First-principles data

* bare Cu(111) slab, surface Cu atom (bonded to 9 Cu, and to N of the adsorbate; 0.3 Å above the adsorbate-free surface's top heavy atom) beside intact adsorbed SiMe3(NMe2), adsorbate coverage of 1.14 per nm²: r2SCAN on r2SCAN+rVV10 geometries ground-state Bader charge of Cu 0.14 e, Cu Bader charge (core-hole state, incl. hole charge) 0.63 e